First-principles data

harmonic transition-state theory on rev-vdW-DF2 run on surface reaction Ir(acac)3(ads) → Ir(acac)2(ads) + acac(ads) on Ir(211) at an initial H coverage of 5.5 nm⁻², 1.82 nm² cell, acac: acetylacetonate (remark: this method missed its lab check on clean surfaces' barriers; DFT didn't follow the whole path; may be too fast, as any rise to the separated fragments isn't counted) finished: log10(kf/s⁻¹) at 200 °C = 2.3, log10(kf/s⁻¹) at 300 °C = 4.5, log10(kf/s⁻¹) at 400 °C = 6.0
harmonic transition-state theory on optB88-vdW//rev-vdW-DF2 run on the reaction CNH2* → NH2* + C* on Al/Ru-terminated RuAl(110) (remark: the same calculation in rev-vdW-DF2 missed its lab check on barriers) finished: log10(kf/s⁻¹) at 200 °C = 0.5, log10(kf/s⁻¹) at 300 °C = 2.6, log10(kf/s⁻¹) at 400 °C = 4.1, log10 of the reverse rate coefficient in s⁻¹ per surface site at 300 °C, for unit coverages of the reacting species = 3.2
harmonic transition-state theory on rev-vdW-DF2 run on surface reaction CF3C(O)CHC(CF2)OH* → CF2C(O)CHC(CF3)O* + H* over η2-CuAl(001) (Al/Cu termination, b < c < a setting) (remark: this method missed its lab check on barriers; the surface itself rearranges) finished: log10(kf/s⁻¹) at 200 °C = 7.7, log10(kf/s⁻¹) at 300 °C = 8.7, log10(kf/s⁻¹) at 400 °C = 9.3, log10 of the reverse rate coefficient in s⁻¹ per surface site at 300 °C, for unit coverages of the reacting species = -0.1
harmonic transition-state theory on optB88-vdW//rev-vdW-DF2 run on elementary step cyclo[CH2CH2CH2CH2CH]* → cyclo[CH2CH2CH2CHCH]* + H* on the Pt(111) surface (remark: the same calculation in rev-vdW-DF2 missed its lab check on barriers) finished: log10(kf/s⁻¹) at 200 °C = 7.4, log10(kf/s⁻¹) at 300 °C = 8.4, log10(kf/s⁻¹) at 400 °C = 9.1, log10 of the reverse rate coefficient in s⁻¹ per surface site at 300 °C, for unit coverages of the reacting species = 5.0
harmonic transition-state theory on RPBE//rev-vdW-DF2 run on the reaction NiCp2* → Ni(Cp)* + (Cp)* on Ni/Si-terminated NiSi(111) precovered with 5.2 CH3 per nm², 1.54 nm² cell (remark: a lower path, on which other bonds change too, may exist; DFT didn't follow the whole path; the saddle is mainly another motion than the bond's breaking; may be too fast, as any rise to the separated fragments isn't counted; the reactant is unbound in this method, so this means little) finished: log10(kf/s⁻¹) at 200 °C = -14.1, log10(kf/s⁻¹) at 300 °C = -9.4, log10(kf/s⁻¹) at 400 °C = -6.1
harmonic transition-state theory on optB88-vdW//rev-vdW-DF2 run on MoOCl(ads) → MoCl(ads) + O(ads) on tetragonal MoSi2(110) (Mo/Si termination) (remark: the same calculation in rev-vdW-DF2 missed its lab check on barriers; the saddle has no imaginary mode on a rigid slab) finished: log10(kf/s⁻¹) at 200 °C = -0.5, log10(kf/s⁻¹) at 300 °C = 1.8, log10(kf/s⁻¹) at 400 °C = 3.5, log10 of the reverse rate coefficient in s⁻¹ per surface site at 300 °C, for unit coverages of the reacting species = 7.4
harmonic transition-state theory on optB88-vdW//rev-vdW-DF2 run on reaction Ru(tmm)(CO)3* → Ru(CO)3* + tmm* on Ru(10-15) precovered with 8.9 NH per nm², 1.69 nm² cell, tmm: trimethylenemethane (remark: the same calculation in rev-vdW-DF2 missed its lab check on clean surfaces' barriers; no saddle, as the path falls straight to the products; may be too fast, as any rise to the separated fragments isn't counted) finished: log10(kf/s⁻¹) at 200 °C = 12.6, log10(kf/s⁻¹) at 300 °C = 12.7, log10(kf/s⁻¹) at 400 °C = 12.7, log10 of the reactive uptake coefficient at 300 °C, excluding site blocking by the layer = 0.0
harmonic transition-state theory on optB88-vdW//rev-vdW-DF2 run on reaction Al(C2H5)3I* → Al(C2H5)3* + I* on Al-terminated D023-ZrAl3(110) (remark: the same calculation in rev-vdW-DF2 missed its lab check on barriers; only an estimate, as no saddle converged) finished: log10(kf/s⁻¹) at 200 °C = 5.1, log10(kf/s⁻¹) at 300 °C = 6.4, log10(kf/s⁻¹) at 400 °C = 7.3, log10 of the reverse rate coefficient in s⁻¹ per surface site at 300 °C, for unit coverages of the reacting species = 4.5
harmonic transition-state theory on r2SCAN+rVV10//rev-vdW-DF2 run on the reaction CH3OH* → CH3O* + H* on Mo(321) precovered with 1.8 acac per nm², 1.67 nm² cell, acac: acetylacetonate (remark: the same calculation in rev-vdW-DF2 missed its lab check on clean surfaces' barriers; the layer has a lower arrangement that the search missed) finished: log10(kf/s⁻¹) at 200 °C = 11.2, log10(kf/s⁻¹) at 300 °C = 11.5, log10(kf/s⁻¹) at 400 °C = 11.8, log10 of the reverse rate coefficient in s⁻¹ per surface site at 300 °C, for unit coverages of the reacting species = -7.2
harmonic transition-state theory on optB88-vdW//rev-vdW-DF2 run on SiHCl3(ads) → SiCl3(ads) + H(ads) on Si-terminated CoSi2(111), CH2CHCH2-precovered at 6.3 nm⁻², surface cell area 1.12 nm² (remark: the same calculation in rev-vdW-DF2 missed its lab check on clean surfaces' barriers; the surface itself rearranges; the barrier may be too high, as the path starts above the reactants' lowest state; the layer rearranges into a higher form than its reference, and a lower one may exist; the search may have missed a lower arrangement of the layer; the barrier may be too low, as DFT didn't follow the whole path; may be too fast, as any rise to the separated fragments isn't counted) finished: log10(kf/s⁻¹) at 200 °C = -8.6, log10(kf/s⁻¹) at 300 °C = -5.0, log10(kf/s⁻¹) at 400 °C = -2.4
harmonic transition-state theory on RPBE//rev-vdW-DF2 run on the reaction Al(N(CH3)2)2(dmap)* → Al(N(CH3)2)(dmap)* + N(CH3)2* on Al-terminated NiAl(100), dmap: 1-dimethylamino-2-propoxide finished: log10(kf/s⁻¹) at 200 °C = 4.8, log10(kf/s⁻¹) at 300 °C = 6.1, log10(kf/s⁻¹) at 400 °C = 7.0, log10 of the reverse rate coefficient in s⁻¹ per surface site at 300 °C, for unit coverages of the reacting species = 1.7, log10 of the reactive sticking coefficient at 300 °C = -4.6
harmonic transition-state theory on RPBE//rev-vdW-DF2 run on HCHO* → CH2* + O* on Rh(111) at an hfac precoverage of 1.3 nm⁻², 1.57 nm² cell, hfac: hexafluoroacetylacetonate finished: log10(kf/s⁻¹) at 200 °C = 2.1, log10(kf/s⁻¹) at 300 °C = 4.0, log10(kf/s⁻¹) at 400 °C = 5.4, log10 of the reverse rate coefficient in s⁻¹ per surface site at 300 °C, for unit coverages of the reacting species = 2.2
harmonic transition-state theory on optB88-vdW//rev-vdW-DF2 run on Hf(NH2)Cl + H → Hf(NH2) + HCl reaction with all species adsorbed on Hf/N-terminated HfN(100) (remark: the same calculation in rev-vdW-DF2 missed its lab check on barriers; the saddle is only one stage's, and another may be higher; freeing the products takes more than this barrier; DFT didn't follow the whole path; a reactant or product has no intact minimum) finished: base-10 logarithm of the per-site forward rate constant in s⁻¹ at 200 °C and unit coverages = -27.2, base-10 logarithm of the per-site forward rate constant in s⁻¹ at 300 °C and unit coverages = -20.0, base-10 logarithm of the per-site forward rate constant in s⁻¹ at 400 °C and unit coverages = -14.9
harmonic transition-state theory on RPBE//rev-vdW-DF2 run on loss of one H atom from adsorbed CHNH2 to the surface, forming CHNH* and H*, on Si-terminated Mo5Si3(110) finished: log10(kf/s⁻¹) at 200 °C = 1.0, log10(kf/s⁻¹) at 300 °C = 3.2, log10(kf/s⁻¹) at 400 °C = 4.7, log10 of the reverse rate coefficient in s⁻¹ per surface site at 300 °C, for unit coverages of the reacting species = -0.2
harmonic transition-state theory on optB88-vdW//rev-vdW-DF2 run on reaction SiH3Cl* → SiH2Cl* + H* on Si-terminated PtSi(011) (axes b < a < c) precovered with 3.8 CH2CHCH2 per nm², surface cell area 1.58 nm² (remark: the same calculation in rev-vdW-DF2 missed its lab check on clean surfaces' barriers) finished: log10(kf/s⁻¹) at 200 °C = 4.7, log10(kf/s⁻¹) at 300 °C = 5.9, log10(kf/s⁻¹) at 400 °C = 6.7, log10 of the reverse rate coefficient in s⁻¹ per surface site at 300 °C, for unit coverages of the reacting species = 1.8, log10 of the reactive uptake coefficient at 300 °C, excluding site blocking by the layer = -5.2
harmonic transition-state theory on optB88-vdW//rev-vdW-DF2 run on SiHCl3(ads) → SiCl3(ads) + H(ads) on Si-terminated NiSi2(111), PF3-precovered at 1.7 nm⁻², surface cell area 1.15 nm² (remark: the same calculation in rev-vdW-DF2 missed its lab check on clean surfaces' barriers; may be too fast, as any rise to the separated fragments isn't counted) finished: log10(kf/s⁻¹) at 200 °C = 8.1, log10(kf/s⁻¹) at 300 °C = 8.8, log10(kf/s⁻¹) at 400 °C = 9.3, log10 of the reactive uptake coefficient at 300 °C, excluding site blocking by the layer = -2.3
harmonic transition-state theory on r2SCAN+rVV10//rev-vdW-DF2 run on cyclo[C(CH3)(SiI3)CHCHCHCH]* → (MeCp)* + SiI3* on the Si-terminated HfSi(210) surface (axes b < c < a) (remark: the same calculation in rev-vdW-DF2 missed its lab check on barriers; an adsorbate has partly split; it probably has a faster way to split; further bonds break past the saddle) finished: log10(kf/s⁻¹) at 200 °C = 7.4, log10(kf/s⁻¹) at 300 °C = 8.5, log10(kf/s⁻¹) at 400 °C = 9.3, log10 of the reverse rate coefficient in s⁻¹ per surface site at 300 °C, for unit coverages of the reacting species = -7.4
harmonic transition-state theory on RPBE//rev-vdW-DF2 run on reaction Ta(NH2)Cp(CO)3* → Ta(NH2)Cp(CO)2* + CO* on N-terminated ε-TaN(10-11) (remark: no saddle was found on the path) finished: log10(kf/s⁻¹) at 200 °C = 13.0, log10(kf/s⁻¹) at 300 °C = 13.1, log10(kf/s⁻¹) at 400 °C = 13.1, log10 of the reverse rate coefficient in s⁻¹ per surface site at 300 °C, for unit coverages of the reacting species = -0.8
harmonic transition-state theory on rev-vdW-DF2 run on the reaction Si(CH3)3(OC(CH3)(CHC(CH3)(O)))* → Si(CH3)2(OC(CH3)(CHC(CH3)(O)))* + CH3* on Cu(111) (remark: this method missed its lab check on barriers) finished: log10(kf/s⁻¹) at 200 °C = -6.1, log10(kf/s⁻¹) at 300 °C = -3.0, log10(kf/s⁻¹) at 400 °C = -0.7, log10 of the reverse rate coefficient in s⁻¹ per surface site at 300 °C, for unit coverages of the reacting species = 2.3, log10 of the reactive sticking coefficient at 300 °C = -13.1
harmonic transition-state theory on optB88-vdW//rev-vdW-DF2 run on reaction Cu(iPr-amd)* + H* → Cu* + HiPr-amd* on Al/Cu-terminated θ-CuAl2(101), HiPr-amd: N,N'-diisopropylacetamidine, iPr-amd: N,N'-diisopropylacetamidinate (remark: the same calculation in rev-vdW-DF2 missed its lab check on barriers) finished: base-10 logarithm of the per-site forward rate constant in s⁻¹ at 200 °C and unit coverages = -1.5, base-10 logarithm of the per-site forward rate constant in s⁻¹ at 300 °C and unit coverages = 1.1, base-10 logarithm of the per-site forward rate constant in s⁻¹ at 400 °C and unit coverages = 3.0, log10 of the reverse rate coefficient in s⁻¹ per surface site at 300 °C, for unit coverages of the reacting species = 5.0
harmonic transition-state theory on r2SCAN+rVV10//rev-vdW-DF2 run on Si3H8* scission to SiH3SiHSiH3* + H* on Si-terminated RhSi (011) (MnP structure type, axis convention b < a < c) precovered by 8.8 Cl nm⁻², surface cell area 1.58 nm² (remark: the same calculation in rev-vdW-DF2 missed its lab check on clean surfaces' barriers; the barrier may be far too high, as the path may not begin at the reactant's lowest pose; the layer rearranges into a higher form than its reference, and a lower one may exist; the barrier may be too low, as DFT didn't follow the whole path) finished: log10(kf/s⁻¹) at 200 °C = 5.7, log10(kf/s⁻¹) at 300 °C = 6.8, log10(kf/s⁻¹) at 400 °C = 7.7, log10 of the reactive uptake coefficient at 300 °C, excluding site blocking by the layer = -4.9
harmonic transition-state theory on rev-vdW-DF2 run on loss of one Br atom from adsorbed SiHBr2 to the W(110) surface, leaving SiHBr* and Br* (remark: this method missed its lab check on barriers) finished: log10(kf/s⁻¹) at 200 °C = 12.3, log10(kf/s⁻¹) at 300 °C = 12.3, log10(kf/s⁻¹) at 400 °C = 12.3, log10 of the reverse rate coefficient in s⁻¹ per surface site at 300 °C, for unit coverages of the reacting species = 2.4
harmonic transition-state theory on r2SCAN+rVV10//rev-vdW-DF2 run on cleavage of SiH2I2* into SiHI2* and H* on the (100) face of Co/Si-terminated CoSi predosed with 3.2 Me-amd per square nanometre, 1.56 nm² cell, Me-amd: N,N'-dimethylacetamidinate (remark: the same calculation in rev-vdW-DF2 missed its lab check on clean surfaces' barriers; it may split as it lands; the layer has a lower arrangement that the search missed; the barrier may be too low, as DFT didn't follow the whole path; the slab's lower magnetic state isn't used) finished: log10(kf/s⁻¹) at 200 °C = 9.6, log10(kf/s⁻¹) at 300 °C = 10.1, log10(kf/s⁻¹) at 400 °C = 10.4
harmonic transition-state theory on r2SCAN+rVV10//rev-vdW-DF2 run on dissociation of adsorbed SiH3CH3 into adsorbed CH3 and SiH3 on Si-terminated Mo3Si(110) with 5.9 preadsorbed I atoms per nm², surface cell area 1.35 nm² (remark: the same calculation in rev-vdW-DF2 missed its lab check on clean surfaces' barriers; the layer rearranges into a higher form than its reference, and a lower one may exist) finished: log10(kf/s⁻¹) at 200 °C = -6.4, log10(kf/s⁻¹) at 300 °C = -3.7, log10(kf/s⁻¹) at 400 °C = -1.8, log10 of the reactive uptake coefficient at 300 °C, excluding site blocking by the layer = -16.6
harmonic transition-state theory on r2SCAN+rVV10//rev-vdW-DF2 run on N loss from adsorbed MoNBr3 to give MoBr3* and N* on β-Mo2N(001) with Mo/N termination (remark: the same calculation in rev-vdW-DF2 missed its lab check on barriers; the barrier may be far too high, as the path may not begin at the reactant's lowest pose; a reactant or product has no intact minimum; further bonds break past the saddle) finished: log10(kf/s⁻¹) at 200 °C = -1.0, log10(kf/s⁻¹) at 300 °C = 1.4, log10(kf/s⁻¹) at 400 °C = 3.1
harmonic transition-state theory on rev-vdW-DF2 run on elementary step *CH3OH → *CH3O + *H over Sc/Si-terminated ScSi(010) (lattice parameters ordered c < a < b) (remark: this method missed its lab check on barriers) finished: log10(kf/s⁻¹) at 200 °C = 9.9, log10(kf/s⁻¹) at 300 °C = 10.3, log10(kf/s⁻¹) at 400 °C = 10.6, log10 of the reverse rate coefficient in s⁻¹ per surface site at 300 °C, for unit coverages of the reacting species = -2.0, log10 of the reactive sticking coefficient at 300 °C = 0.0
harmonic transition-state theory on RPBE//rev-vdW-DF2 run on Si2H6* + Cl* → SiH3SiH2* + HCl* on the Si-terminated TiSi(210) surface (b < c < a) (remark: an adsorbate has partly split; only an estimate, as no saddle converged) finished: base-10 logarithm of the per-site forward rate constant in s⁻¹ at 200 °C and unit coverages = -0.4, base-10 logarithm of the per-site forward rate constant in s⁻¹ at 300 °C and unit coverages = 1.9, base-10 logarithm of the per-site forward rate constant in s⁻¹ at 400 °C and unit coverages = 3.5
harmonic transition-state theory on rev-vdW-DF2 run on the reaction Ti(CH3)Cl3* → Ti(CH3)Cl2* + Cl* on Si-terminated C54-TiSi2(111) precovered with 3.7 N(CH3)2 per nm², 1.36 nm² cell (remark: this method missed its lab check on clean surfaces' barriers; the barrier may be far too high, as the path may not begin at the reactant's lowest pose; the saddle has no imaginary mode on a rigid slab; the surface itself rearranges; the layer rearranges into a higher form than its reference, and a lower one may exist; may be too fast, as any rise to the separated fragments isn't counted) finished: log10(kf/s⁻¹) at 200 °C = -3.5, log10(kf/s⁻¹) at 300 °C = -1.0, log10(kf/s⁻¹) at 400 °C = 0.7, log10 of the reactive uptake coefficient at 300 °C, excluding site blocking by the layer = -12.6
harmonic transition-state theory on rev-vdW-DF2 run on the reaction Ti(CH3)Cl3* + H* → TiCl3* + CH4* on Al-terminated γ-TiAl(110) precovered with 8.8 H per nm², 1.37 nm² cell (remark: this method missed its lab check on clean surfaces' barriers; may be too fast, as any rise to the separated fragments isn't counted) finished: base-10 logarithm of the per-site forward rate constant in s⁻¹ at 200 °C and unit coverages = 4.1, base-10 logarithm of the per-site forward rate constant in s⁻¹ at 300 °C and unit coverages = 5.8, base-10 logarithm of the per-site forward rate constant in s⁻¹ at 400 °C and unit coverages = 7.0